* barium calcium ruthenium oxide Ba3CaRu2O9 [#194], zinc in an interstitial position (Zn_i): r2SCAN binding energy of one added Zn atom -1.34 eV, voltage for one added Zn atom -0.67 V, volume that one added Zn atom takes up 18.7 Å³, change of the cell's net moment with one Zn atom added 0.00 μB
* palladium silicide Pd5Si [#12], zinc in an interstitial position (Zn_i): r2SCAN (remark: for that concentration alone, with the framework broken) binding energy of one added Zn atom -0.02 eV
* yttrium zirconium nitride YZrN2 [#166], zinc in an interstitial position (Zn_i): r2SCAN binding energy of one added Zn atom -7.16 eV, voltage for one added Zn atom -3.58 V, volume that one added Zn atom takes up 18.9 Å³, change of the cell's net moment with one Zn atom added 0.00 μB
* zirconium nitride Zr4N5 [#12], zinc in an interstitial position (Zn_i): r2SCAN (remark: with one Zr atom pushed out of its site, with the framework broken) binding energy of one added Zn atom -1.22 eV
* tetragonal WSi2 [I4/mmm], interstitial Zn: r2SCAN binding energy of one added Zn atom -5.27 eV, voltage for one added Zn atom -2.63 V, volume that one added Zn atom takes up 19.3 Å³, change of the cell's net moment with one Zn atom added 0.00 μB
* zirconium nitride Zr5N2 [#15], zinc in an interstitial position (Zn_i): r2SCAN binding energy of one added Zn atom -1.63 eV, voltage for one added Zn atom -0.81 V, volume that one added Zn atom takes up 16.0 Å³, change of the cell's net moment with one Zn atom added 0.00 μB
* Fe-Ni compound Fe7Ni5 [#65], zinc in an interstitial position (Zn_i): r2SCAN (remark: with the framework broken) binding energy of one added Zn atom -3.31 eV
* CuGa5O8 [F-43m], interstitial Zn: r2SCAN (remark: with one Cu atom pushed out of its site, with the framework broken) binding energy of one added Zn atom -1.52 eV
* Fe5B2 [Cmmm], interstitial Zn: r2SCAN (remark: with one B atom pushed out of its site, with the framework broken) binding energy of one added Zn atom -4.19 eV
* TaNb2B4 [Immm], interstitial Zn: r2SCAN (remark: with the framework broken) binding energy of one added Zn atom -8.13 eV
* nickel platinum silicide NiPt3Si4 [#11], zinc in an interstitial position (Zn_i): r2SCAN (remark: with one Ni atom pushed out of its site, with the framework broken) binding energy of one added Zn atom -1.79 eV
* Ti-W compound TiW3 [#225], zinc in an interstitial position (Zn_i): r2SCAN binding energy of one added Zn atom -6.76 eV, voltage for one added Zn atom -3.38 V, volume that one added Zn atom takes up 20.8 Å³, change of the cell's net moment with one Zn atom added 0.00 μB
* Hf4AuC2N [R-3m], interstitial Zn: r2SCAN binding energy of one added Zn atom -0.55 eV, voltage for one added Zn atom -0.27 V, volume that one added Zn atom takes up 13.2 Å³, change of the cell's net moment with one Zn atom added 0.00 μB
* MgCd2Se2S [#36], zinc in an interstitial position (Zn_i): r2SCAN+rVV10 binding energy of one added Zn atom -2.10 eV, voltage for one added Zn atom -1.05 V, volume that one added Zn atom takes up 15.4 Å³, change of the cell's net moment with one Zn atom added 0.00 μB